Calculated properties

BiSbTe3 [No. 10] was studied in r²SCAN+rVV10, where its B0 equals 30 GPa.
CsSc12Ga6Te12 [No. 189] was studied in r²SCAN+rVV10, where its calculated density equals 4.95 g/cc, its energy relative to competing phases equals 44 meV per atom, its cohesive energy per atom equals 4.39 eV per atom and its DOS(EF) equals 0.39 per eV per atom.
Within G0W0 from r²SCAN, Y2O2(SO4) [No. 15] is found to have a minimum direct G0W0 band gap (r2SCAN starting point) of 8.03 eV and a ΔEg (direct minus fundamental, G0W0 from r²SCAN) of 0.08 eV.
Th5Be4Ga2Si5 [No. 187] was studied in r²SCAN, where its net magnetic moment μ equals 0.00 μ_B/atom.
GeNb6O16 [P-1] was studied in r²SCAN, where its B0 equals 114 GPa.
Ca16Bi12Sc15TaS20 [No. 160] was studied in HSE06, where its computed energy gap equals 0.00 eV.
Within r²SCAN+rVV10, CdAl4As2S4 [No. 21] is found to have a B0 of 52 GPa.
Within r²SCAN, the (112) surface of NbGa2Al [I4/mmm] is found to have a vacuum work function of 4.23 eV.
BaMn3O4 [Cccm] was studied in r²SCAN, where its formation enthalpy equals -1.97 eV per atom.
MgInI3 [No. 63] was studied in HSE06, where its computed energy gap equals 3.21 eV.
Interstitial H in Ta2VB6 [P6/mmm] was studied in PBEsol, where its binding energy of an extra hydrogen atom to the host lattice equals -2.18 eV, its partial atomic volume of a single added H atom equals 2.7 Å^3 and its M_tot(host cell + one H atom) − M_tot(host cell) equals 0.00 Bohr magnetons.
He in an interstitial position (He_{i}) in Hf3ZrN4 [No. 194] was studied in r²SCAN, where its binding energy of an extra helium atom to the host lattice equals -3.69 eV, its partial atomic volume of a single added He atom equals 4.2 Å^3 and its M_tot(host cell + one He atom) − M_tot(host cell) equals 0.00 Bohr magnetons.
Within r²SCAN+rVV10, a (010)-oriented Pb2AcIClF5 surface [No. 5] is found to have a γ_surf of 0.18 J/m2.
Within PBEsol, Sr8Cu4(NO4)(AsO4)7 [Pm] is found to have a formation enthalpy of -1.80 eV per atom.
Within r²SCAN, NiPd3Si4 [P21/m] is found to have a B0 of 168 GPa.
In3SeS2 [No. 63] was studied in HSE06, where its computed energy gap equals 1.54 eV.
Within r²SCAN+U, CsNiO2F [No. 40] is found to have a formation enthalpy of -1.45 eV per atom.
skutterudite CoAs3 was studied in HSE06, where its computed energy gap equals 0.61 eV. In the lab, it shows a band gap of 0.25 eV (skutterudite, approximate).
Mg2CdS3 [No. 164] (ion: Mn2+) was studied in r²SCAN+U, scaled to measurement, where its r²SCAN+U emission energy Eem of Mn²⁺ equals 1.88 eV.
AgRu(SO4)2 [No. 12] was studied in r²SCAN, where its G-modulus equals 27 GPa and its Young's modulus E equals 70 GPa.
Ag3Mg2TaO6 [C2/m] was studied in r²SCAN, where its calculated density equals 7.01 g/cc, its energy relative to competing phases equals -28 meV per atom and its cohesive energy per atom equals 5.09 eV per atom.
Lu4In2Se7 [No. 11] was studied in r²SCAN+rVV10, where its formation enthalpy equals -1.61 eV per atom.
a (101)-oriented Rb2Ta2WTeO12 surface [No. 12] was studied in r²SCAN, where its ionization potential (IP) equals 4.70 eV.
Y6SiTe7 [No. 2] was studied in r²SCAN+rVV10, where its net magnetic moment μ equals 0.00 μ_B/atom.
Within r²SCAN+rVV10, Pt2Ga2Al [No. 116] is found to have a formation enthalpy of -0.64 eV per atom.
Al2Si34C35O [No. 38] was studied in r²SCAN, where its cell volume per atom equals 10.4 A^3/atom.
a (110)-oriented Na14Tl surface [No. 136] was studied in r²SCAN, where its γ_surf equals 0.24 J/m2.
Within r²SCAN+rVV10, Na3SbO [C2/m] is found to have a formation enthalpy of -1.05 eV per atom.
(VO)2P2O7 [No. 60] was studied in r²SCAN, where its calculated density equals 3.44 g/cc, its energy relative to competing phases equals 3 meV per atom and its cohesive energy per atom equals 5.69 eV per atom.
Within r²SCAN, Zn9Ge8Ta2O30 [No. 146] is found to have a B0 of 192 GPa.
Within r²SCAN, Zr3Ta2Si3C [P63/mcm] is found to have a net magnetic moment μ of 0.00 μ_B/atom.
Ba8ScHf3Ta4O24 [No. 221] was studied in r²SCAN, where its G-modulus equals 99 GPa and its Young's modulus E equals 250 GPa.